| formula | symmetry | case | functional | remark | net magnetic moment [μB per atom] |
|---|---|---|---|---|---|
| monoclinic Cr₃CoTe₈ | C2/m | - | rVV10 | - | 0.6 |
| Fe₂Co | - | thin film exposing the (001) face, roughly 12 Å in thickness, corresponding to a {110} face of the cubic parent | vdW-DF-C09 | - | 2.3 |
| trigonal BaSr₂FeSn₂O₉ | P-3m1 | - | r2SCAN+rVV10 | - | 0.3 |
| monoclinic Tl₂ReCl₂Br₄ (110) surface | C2/m | 17.2 Å slab | r²SCAN | not the ground state | 0.3 |
| tetragonal PrFe₂Si₂ (101) surface | I4/mmm | 3.6 Å slab | r²SCAN | - | 0.2 |
| orthorhombic La₃IrO₇ | Cmcm | - | BLYP | - | 0.1 |
| tetragonal Ca₂CoMoO₆ | I4/m | - | r²SCAN | - | 0.3 |
| MnNi2 | I41/amd | (001) surface, 5.4 Å film | PBEsol+SOC | - | 1.5 |
| rhombohedral CoCu₆ (10-11) surface | R-3m | 10.8 Å slab | r²SCAN | - | 0.3 |
| cubic Ba₂ScTiO₆ | Fm-3m | - | HSE06 | - | 0.1 |
| Fe2CuGa3 | P4/mmm | - | BEEF-vdW | - | 0.1 |
| trigonal Co₂Ni₇ (11-20) surface | P-31m | 8.5 Å slab | PBEsol | - | 0.9 |
| monoclinic Tl₂RuCl₂Br₄ | C2/m | - | PBEsol | - | 0.2 |
| manganese aluminum | - | thin film exposing the (100) face, around 8 Å in thickness, indices relative to the ordered structure's axes, outermost Al exchanged for Ga | LDA | - | 1.2 |
| Ti2Pd2Sn | R-3m | (10-11) surface, 3.7 Å film | r2SCAN+SOC | - | 0.4 |
| tetragonal Ti₂VSn (110) surface | P4/mmm | 4.7 Å slab | PBEsol | - | 0.6 |
| rhombohedral LiIrF₆ | R-3 | - | HSE06 | - | 0.2 |
| nickel(III) fluoride | - | thin film exposing the (11-20) face, approximately 10 Å thick, with Cl on the outermost F sites | HSE03 | - | 0.4 |
| monoclinic Cr₄AgZnTe₅Se₃ | Cm | - | PBEsol | - | 0.8 |
| monoclinic NiF₅ | C2/c | - | rev-vdW-DF2 | - | 0.2 |
| CoNi2B | P1 | - | HISS | - | 0.7 |
| ilmenite-type sodium manganese trichloride | - | - | HSE03 | - | 1.0 |
| tetragonal Ti₅TaCo₄ | P4/mmm | - | r²SCAN | - | 0.4 |
| orthorhombic CoTeBr | Pmmn | nanosheet, 1-layer-thick film | r2SCAN+rVV10 | - | 0.0 |